DFT results

hydroxylated monoclinic HfO2(-111), with 2.3 terminal OH and 2.3 bridging OH per nm², reaction OH* + BuSH → SBu* + H2O (BuSH = butanethiol), 1.31 nm² cell / HSE06-D3(BJ)//r2SCAN+rVV10 (remark: r2SCAN+rVV10 missed its lab check on barriers; a lower path may exist) / barrier height measured from the adsorbed state 0.37 eV / transition-state energy referenced to the reactants at infinite separation -0.99 eV
TiN(111) with a full monolayer of O at the next-layer N lattice sites and 1/3 ML H bonded to O, tetraisopropoxohafnium adsorbed, simulation cell cross-section 1.62 nm² / transition-state theory on r2SCAN+rVV10 (remark: not checked against measurements) / Arrhenius activation energy for molecular desorption (250 °C) 2.90 eV / log10 of the prefactor of molecular desorption in s⁻¹ at 250 °C 22.5 / log10 of the molecular desorption rate constant in s⁻¹ at 150 °C -12.1 / log10 of the molecular desorption rate constant in s⁻¹ at 250 °C -5.5 / log10 of the molecular desorption rate constant in s⁻¹ at 350 °C -1.0 / log10 of the molecular desorption rate constant in s⁻¹ at 450 °C 2.2
non-crystalline RuO2 skin on Ru(0001) carrying 3.8 OH groups per nm² (native oxide of ruthenium, modelled), reaction O-[C4H12NSi]* + Ru(EtCp)2 → O-Ru(EtCp)* + [C4H12NSi]EtCp (Ru(EtCp)2 = bis(ethylcyclopentadienyl)ruthenium) at a full inhibitor layer of bis(dimethylamino)dimethylsilane (bound by SiMe2(NMe2)2 + H* → SiC4H12N* + C2H7N; 1.9 per nm²), surface cell area 1.57 nm², p = 10 Pa / transition-state theory on rev-vdW-DF2//r2SCAN+rVV10 (remark: not checked against measurements; from a constrained structure, not a true saddle; its electronic state is in doubt; one patch of a glass that a learned potential made; with estimated vibrations) / lg(k/s⁻¹) for the reaction starting from the adsorbed state, 250 °C -37.4
amorphous Si3N4 with 4.3 NH2 and 4.3 NH per nm², carrying the product of RuCpEt(CO)2 → RuC9H10O2* (with new covalent bonds), reaction Ru(C5H5)Et(CO)2* + H2 → RuHEt(CO)2* + CpH, surface cell area 1.16 nm², p = 10 Pa / transition-state theory on ωB97M-V//r2SCAN+rVV10 (remark: not checked against measurements; its edge-sharing tetrahedra may be unusually reactive; one patch of a glass that a learned potential made; the reference surface relaxed to a lower form; the slab has a lower form) / log10 of the net rate per site in s⁻¹ at 150 °C, ignoring competing reactions -21.5 / log10 of the net rate per site in s⁻¹ at 250 °C, ignoring competing reactions -16.8 / log10 of the net rate per site in s⁻¹ at 350 °C, ignoring competing reactions -13.6 / log10 of the net rate per site in s⁻¹ at 450 °C, ignoring competing reactions -11.2
a-MoO3 with 4.1 OH/nm² (Mo native oxide model), reaction O-H* + MoCl5 → O-MoCl4* + HCl at a full inhibitor layer of bis(dimethylamino)dimethylsilane (bound by SiMe2(NMe2)2 + H* → SiC4H12N* + C2H7N; 2.0 per nm²), less one molecule per cell,, simulation cell cross-section 1.46 nm² / HSE06-D3(BJ)//r2SCAN+rVV10 (remark: not checked against measurements; one patch of a glass that a learned potential made; the reference layer relaxed to a lower form) / energy of the adsorbed products relative to the separated reactants -1.50 eV / ΔE_rxn (separated reactants → separated products) -1.12 eV
OH-covered wurtzite CoO(0001) (5.7 bridging OH/nm²) as a model for the native oxide on Co, reaction [C6H5N]H* + MoO2Cl2 → [C6H5N]MoOCl2(OH)* at a full inhibitor layer of aniline (bound by aniline + OH* → C6H6N* + H2O; 3.6 per nm²), simulation cell cross-section 1.40 nm² / r2SCAN+rVV10 (remark: an unconfirmed saddle; its electronic state is in doubt) / interatomic distance between the reacting hydrogen and oxygen atoms at the transition state 1.14 Å / interatomic distance between the reacting molybdenum and nitrogen atoms at the transition state 1.98 Å / interatomic distance between the reacting nitrogen and hydrogen atoms at the transition state 1.40 Å
clean Ru(0001) surface versus an a-Al2O3 surface with 7.2 OH groups per nm², initial uptake of (benzene)(1,3-cyclohexadiene)ruthenium with no inhibitor, precursor partial pressure 10 Pa / transition-state theory on optB88-vdW//r2SCAN+rVV10 (no better than guessing on published processes) (remark: r2SCAN+rVV10 missed its lab check on sticking probabilities; first steps on ideal surfaces, not a film's selectivity; one patch of a glass that a learned potential made; the slab has a lower form; this approach missed its lab check on selectivity; uptake on Al2O3 may be too low; uptake on Ru(0001) may be too high) / log10(R_Ru(0001)/R_Al2O3) for uptake at 150 °C 5.3
OH-terminated amorphous Al2O3 (7.2 OH nm⁻²), MoCl5 adsorbed on a full inhibitor layer of (dimethylamino)dimethyl(3,3,3-trifluoropropyl)silane (bound by SiMe2(C2H4CF3)(NMe2) + H* → SiC5H10F3* + C2H7N; 1.8 per nm²), simulation cell cross-section 1.11 nm² / transition-state theory on HSE06-D3(BJ)//r2SCAN+rVV10 (remark: not checked against measurements; one patch of a glass that a learned potential made; the slab has a lower form; with estimated vibrations) / log10 of the molecular desorption rate constant in s⁻¹ at 250 °C 11.2 / log10 of the molecular desorption rate constant in s⁻¹ at 400 °C 13.1
bare W(110) slab, reaction MoF6 → MoF6* (between the inhibitors) at a full inhibitor layer of ethanol (bound by EtOH → C2H5O* + ½ H2; 6.7 per nm²), simulation cell cross-section 1.48 nm² / rev-vdW-DF2//r2SCAN+rVV10 (remark: not checked against measurements; the top may be a constrained point on the way into the layer) / transition-state energy referenced to the reactants at infinite separation -0.56 eV
bare Cu(111) slab, tris(tert-butoxy)(hydroxy)silane adsorbed on a full inhibitor layer of butanethiol (bound by BuSH → C4H9S* + ½ H2; 6.1 per nm²), less one molecule per cell,, simulation cell cross-section 1.48 nm² / r2SCAN+rVV10 / smallest separation between an O atom of the molecule and an H atom of an inhibitor 2.44 Å / elevation of the precursor's Si above the highest non-hydrogen atom of the undisturbed layer 2.7 Å / net Bader charge on the adsorbed molecule 0.00 e
bare Mo(110) slab, MoF6 adsorbed on a full inhibitor layer of butylphosphonic acid (bound by BuPO3H2 → PC4H10O3* + ½ H2; 5.9 per nm²), less one molecule per cell,, simulation cell cross-section 1.54 nm² / transition-state theory on rev-vdW-DF2//r2SCAN+rVV10 (remark: not checked against measurements; each molecule is taken to wait as the bound ion; the adsorbed precursor is ionized, so this holds only at about one per cell; the reference layer relaxed to a lower form; with estimated vibrations) / Arrhenius activation energy for molecular desorption (400 °C) 1.59 eV / log10 of the molecular desorption rate constant in s⁻¹ at 250 °C -0.1 / log10 of the molecular desorption rate constant in s⁻¹ at 400 °C 3.4 / log10 of the molecular desorption rate constant in s⁻¹ at 550 °C 5.5
OH-terminated amorphous SiO2 (4.1 OH nm⁻²), reaction [C2H3O2]* + RuCpEt(CO)2 → [C2H3O2]Ru(C5H5)Et(CO)* + CO (RuCpEt(CO)2 = dicarbonyl(cyclopentadienyl)(ethyl)ruthenium) at a full inhibitor layer of acetic acid (bound by AcOH + OH* → C2H3O2* + H2O; 3.4 per nm²), simulation cell cross-section 1.45 nm² / r2SCAN+rVV10 (remark: an unconfirmed saddle; one patch of a glass that a learned potential made; the slab has a lower form) / interatomic distance between the reacting ruthenium and oxygen atoms at the transition state 2.18 Å / interatomic distance between the reacting ruthenium and carbon atoms at the transition state 2.37 Å
bare Ru(10-10), reaction RuO4 → RuO3* + O*, 0.92 nm² cell, gas at 10 Pa / transition-state theory on optB88-vdW//r2SCAN+rVV10 (remark: r2SCAN+rVV10 missed its lab check on sticking probabilities; a bond of the adsorbed molecule is much longer than in the gas; a higher saddle may lie on the way; its electronic state is in doubt; other bonds change too; r2SCAN+rVV10's magnetism here may be an artefact; the product can fall back, so it assumes a further step that takes 1 s) / log10 of the net rate per site in s⁻¹ at 150 °C, ignoring competing reactions -2.8 / log10 of the net rate per site in s⁻¹ at 250 °C, ignoring competing reactions -2.2 / log10 of the net rate per site in s⁻¹ at 350 °C, ignoring competing reactions -1.8 / log10 of the net rate per site in s⁻¹ at 450 °C, ignoring competing reactions -1.5
hydroxylated hexagonal La2O3(0001) slab with a surface OH concentration of 10.0 nm⁻², reaction Ru(tmm)(CO)3 → Ru(tmm)(CO)2* + CO (Ru(tmm)(CO)3 = tricarbonyl(trimethylenemethane)ruthenium) at a full inhibitor layer of butanethiol (bound by BuSH + OH* → C4H9S* + H2O; 5.8 per nm²), surface cell area 1.20 nm², p = 10 Pa / transition-state theory on r2SCAN+rVV10 (remark: not checked against measurements; from a constrained structure, not a true saddle; the slab has a lower form; the surface has many forms, and lower ones may exist; with estimated vibrations) / log10(A / s⁻¹) for the reaction from the adsorbed state at 250 °C 12.3 / lg(k/s⁻¹) for the reaction starting from the adsorbed state, 250 °C -65.4
silicon (100) surface, 2×1 dimer reconstruction, with one hydrogen atom on each dimer atom, reaction Si-H* + Hf(OiPr)4 → Si-OiPr* + HfH(OiPr)3 (Hf(OiPr)4 = tetraisopropoxohafnium), surface cell area 2.36 nm², p = 10 Pa / transition-state theory on HSE06-D3(BJ)//r2SCAN+rVV10 (remark: r2SCAN+rVV10 missed its lab check on sticking probabilities) / Arrhenius activation energy for reaction from the adsorbed state (250 °C) 1.00 eV / lg(k/s⁻¹) for the reaction starting from the adsorbed state, 250 °C 2.2 / log10 kr (reverse reaction, kr in s⁻¹) at 250 °C 6.0 / log10 of the fraction of impinging molecules that react at 250 °C -9.1
Cl-covered Si0.5Ge0.5(100)-(2×1) in which both atoms of every dimer carry one Cl each, reaction Cl* + SiH3Cl → H* + SiH2Cl2, surface cell area 1.22 nm², p = 10 Pa / transition-state theory on HSE06-D3(BJ)//r2SCAN+rVV10 (remark: r2SCAN+rVV10 missed its lab check on sticking probabilities; one random arrangement of the alloy) / log10 of the net rate per site in s⁻¹ at 150 °C, ignoring competing reactions -13.9 / log10 of the net rate per site in s⁻¹ at 250 °C, ignoring competing reactions -11.2 / log10 of the net rate per site in s⁻¹ at 350 °C, ignoring competing reactions -9.3 / log10 of the net rate per site in s⁻¹ at 450 °C, ignoring competing reactions -7.9